Calculated properties

1. (-111)-oriented monoclinic HfO2 after surface hydroxylation (2.3 × 10¹⁴ terminal and 2.3 × 10¹⁴ bridging OH groups/cm²), surface O atom (bonded to H and Hf, and to Si of the adsorbate; accepting an H bond from O; level with the adsorbate-free surface's top heavy atom) beside intact adsorbed SiH3(NEt2), coverage 0.76 per nm²: r²SCAN ΔSCF on r²SCAN+rVV10 geometries (remark: its lab check passed, but had no case like this) O 1s core ionization energy (relative to the vacuum level of the surface with no adsorbate, calibrated using one experimental peak) 537.66 eV, EB(O 1s) − EB(substrate O 1s) 2.45 eV, O 1s CLS in the initial-state approximation, relative to the substrate peak 1.29 eV, final-state component of the O 1s CLS (referenced to the substrate line) 1.16 eV
2. clean monoclinic ZrO2(001) slab, O atom (in ClMoO2; bonded to Mo, and to Zr of the surface; O-Mo 1.78 Å, O-surface Zr 2.14 Å) of reacted MoO2Cl2 (split into ClMoO2 (on O and Zr) and Cl (on Zr)), coverage 0.93 per nm²: r²SCAN ΔSCF on r²SCAN+rVV10 geometries (remark: its lab check passed, but had no case like this; the surface is metastable, as it has a lower form; other products may be lower) O 1s core ionization energy (relative to the vacuum level of the surface with no adsorbate, calibrated using one experimental peak) 536.73 eV, EB(O 1s) − EB(substrate O 1s) 1.06 eV, O 1s CLS in the initial-state approximation, relative to the substrate peak 1.20 eV, final-state component of the O 1s CLS (referenced to the substrate line) -0.14 eV
3. amorphous SiO2 surface at a coverage of 4.1 OH per nm², surface O atom (bonded to H and Si, and to Ru of the adsorbate; donating an H bond to O; 1.6 Å below the adsorbate-free surface's top heavy atom) beside the adsorbed product of the step O-H* + O-Ru(EtCp)* → (O)2Ru* + EtCpH (earlier: Ru(EtCp)(dmpd) binds at O-H and loses dmpd as Hdmpd; dmpd = 2,4-dimethylpentadienyl), coverage 0.69 per nm²: r²SCAN ΔSCF on r²SCAN+rVV10 geometries (remark: its lab check passed, but had no case like this; one small patch, and a learned potential made the glass; the surface is metastable, as it has a lower form; the product may have lower forms) O 1s core ionization energy (relative to the vacuum level of the surface with no adsorbate, calibrated using one experimental peak) 538.40 eV, EB(O 1s) − EB(substrate O 1s) 0.20 eV, O 1s CLS in the initial-state approximation, relative to the substrate peak 0.26 eV, final-state component of the O 1s CLS (referenced to the substrate line) -0.06 eV
4. bare TiN(100) surface, O atom (bonded to C, and to Ti of the surface; one of 2 alike) of intact adsorbed RuCpEt(CO)2, coverage 0.86 per nm²: RPBE ΔSCF on r²SCAN+rVV10 geometries (remark: its lab check passed, but had no case like this) BE(O 1s) relative to the Fermi edge with single-line experimental calibration 532.03 eV